Calculated properties

- MoSi2 (molybdenum disilicide) (I4/mmm), site-exchange disorder, long-range order parameter S = 0.76, with 1 fully ordered and 0 fully disordered: DFT-PBEsol typical Mo–Mo nearest-neighbor distance 3.00 Å, typical dNN(Mo→Si) 2.53 Å, typical Si–Si nearest-neighbor distance 2.52 Å